DFT results

Formula, Symmetry, Case, Method, Result
TaNb2Mo5, I4/mmm, -1.5% biaxial strain in the (001) plane, r2SCAN meta-GGA, lattice parameter a 4.459 Å; c-axis length 12.95 Å; crystal density 10.91 g/cm³; average nearest-neighbor distance 2.749 Å; shortest Ta nearest-neighbour distance 2.746 Å; longest Ta–X distance (X = first-shell neighbor) 2.746 Å
AlGa2BP4, Amm2, -3% uniaxial strain parallel to [010], r2SCAN+D4, mean atomic volume 18 Å³/atom
Pt5Cr, P4/mmm, -, HISS, DOS near E_F (about ±0.4 eV) 0.505 states/eV per atom; spin polarization P close to the Fermi level 44.90 %; largest local spin magnetic moment μ_spin 3.344 μB
Sn2ZrS3Se3, R3, -, r2SCAN+D3(BJ), CBM effective mass 0.54 m0